First-principles data

Q: What does HSE06 give for the (001) facet of IrSbP [P2₁/c] (d_slab = 5.8 Å) (remark: doubtful: it includes the strain energy of another functional's geometry)?
A: The surface energy γ is 1.40 J/m².

Q: What does PBEsol give for the (100) facet of LaRhNiP₂ [P4/nmm] (d_slab = 8.1 Å)?
A: The average DOS within approximately ±0.2 eV of the Fermi level is 0.506 states/eV per atom.